{"compound": "AuGaTe2", "space_group": "P1", "system": "-0.5% biaxial strain in the (001) plane", "method": "HSE06+D3(BJ)", "calculated direct gap Eg,dir [eV]": 1.340}
{"compound": "NiPdV4", "space_group": "Cmmm", "system": "biaxial ε∥ = -3%, (001) plane", "method": "DFT-PBEsol", "volume [Å^3/atom]": 13}
{"compound": "CoMn2Sn", "space_group": "F-43m", "method": "WC", "density of states within about 0.2 eV of the Fermi energy [states/eV per atom]": 1.370, "avg. Fermi velocity vF [10⁵ m/s]": 2.070, "DOS spin polarization near EF [%]": -59.37, "maximum local spin moment [Bohr magnetons]": 3.134}
{"compound": "WRu2Cu", "space_group": "P4/mmm", "system": "on the lattice of WPt2Cu", "method": "DFT-PBEsol", "calculated band gap [eV]": 0.0}
{"compound": "Al3CaPt", "space_group": "I4mm", "method": "vdW-DF3-opt1", "density of states within about 0.2 eV of the Fermi energy [states/eV per atom]": 0.429}
{"compound": "AgZnZr2", "space_group": "Pmm2", "method": "DFT-HSE06", "calculated band gap [eV]": 0.0}
{"compound": "NbTe3Se8", "space_group": "C2/m", "method": "HSE06+D3(BJ)", "density of states within about 0.4 eV of the Fermi energy [states/eV per atom]": 0.302}
{"compound": "Ti5Ga", "space_group": "Cmmm", "system": "+1% uniaxial strain along [001]", "method": "DFT-HSE06", "volume [Å^3/atom]": 17}
{"compound": "BaRh2GeAs", "space_group": "I4mm", "method": "rev-vdW-DF2", "wavenumber of the lowest-lying optical phonon at the Brillouin zone centre (negative if imaginary) [cm-1]": 81.35}
{"compound": "ordered BeS0.2Te0.8", "space_group": "R3m", "system": "biaxial ε∥ = +1%, (10-10) plane", "method": "DFT-PBEsol", "remark": "without LO-TO splitting", "maximum zone-center phonon frequency (no LO-TO splitting) [cm-1]": 580}
{"compound": "Al2In3PSb4", "space_group": "R3m", "method": "optB88-vdW", "enthalpy of formation [eV per atom]": -0.2}
{"compound": "GaAl4N2As3", "space_group": "I-4m2", "method": "DFT-PBEsol", "remark": "without LO-TO splitting", "maximum zone-center phonon frequency (no LO-TO splitting) [cm-1]": 531}
{"compound": "Be2S2SeTe3Zn4", "space_group": "C2", "method": "DFT-r2SCAN", "calculated band gap [eV]": 1.9}
{"compound": "CuLuO2", "space_group": "P63/mmc", "system": "biaxial ε∥ = -1%, (10-10) plane", "method": "DFT-PBEsol", "strain energy per atom [meV per atom]": 2.607, "mean in-plane stress σ∥ (positive = tensile) [GPa]": -2.951}
{"compound": "AlBe4Ir", "space_group": "F-43m", "method": "DFT-r2SCAN", "volume [Å^3/atom]": 9}
{"compound": "ordered In0.5Ga0.5F3", "space_group": "R-3", "method": "DFT-r2SCAN", "volume [Å^3/atom]": 13}